First-principles data

## Mg2Cd2S3Se [Pmm2, No. 25]
PBEsol results
electron effective mass: 0.18 m_e

## Ga2PdF6 [Fm-3m, No. 225]
mBJ results
electron effective mass: 2.60 m_e

## SrBa2B2O6 [C2/m, No. 12]
PBEsol results
incompressibility: 82 GPa

## TlSbTeO6 [P312, No. 149], +2% isotropic strain within the (0001) plane
PBEsol results
mean atomic volume: 17 Å3/atom

## cadmium silicon diphosphide chalcopyrite, +1.5% uniaxial deformation along [100], cell otherwise fixed
LDA results
elastic strain energy: 1.712 meV per atom
tension-positive uniaxial stress: 1.907 GPa

## ZnKSH [R-3m, No. 166]
PET-MAD-S 1.6 (machine-learned potential) results
frequency of the lowest Γ-point optical mode (negative values denote imaginary frequencies): 60.89 cm^-1

## LuAsSSe3 [P1, No. 1]
PBEsol results
frequency of the lowest Γ-point optical mode (negative values denote imaginary frequencies): 55.44 cm^-1

## PNSe [I212121, No. 24]
PBEsol results
frequency of the lowest Γ-point optical mode (negative values denote imaginary frequencies): 56.66 cm^-1
average electronic part of the relative permittivity: 6.122
direction-averaged n(0): 2.474

## Pb2SbI [R-3m, No. 166]
PET-OMAD-S (machine-learned potential) results
remark: without LO-TO splitting
highest-frequency Γ mode without LO–TO splitting: 108 cm^-1

## L10 CuAu, +2% strain applied along the [110] axis
r2SCAN results
average strain perpendicular to the loading direction: -0.971 %

## Ti2CuSn [P4/mmm]
optPBE-vdW results
remark: without LO-TO splitting
highest-frequency Γ mode without LO–TO splitting: 283 cm^-1

## NiVTi [I4mm, No. 107]
HSE06 results
theoretical band-gap energy: 0.0 eV

## Co2Ru2YLaB4 [C222, No. 21]
r2SCAN results
N(E) within ~0.2 eV of E_F: 0.250 states/eV per atom

## GaNi2Y2 [Immm, No. 71]
PBEsol results
E_f: -0.6 eV per atom

## NiSi2 [Fm-3m], +4.5% shear strain between [110] and [001]
PBEsol results
N(E) within ~0.2 eV of E_F: 0.308 states/eV per atom
mean carrier speed at the Fermi energy: 6.287 10⁵ m/s
elastic strain energy: 6.379 meV per atom
shearing stress: 3.592 GPa

## GaIn2ScN4 [C2/m, No. 12], +1.5% isotropic strain within the (010) plane
r2SCAN results
elastic strain energy: 6.429 meV per atom
avg. in-plane stress (+ = tension): 5.788 GPa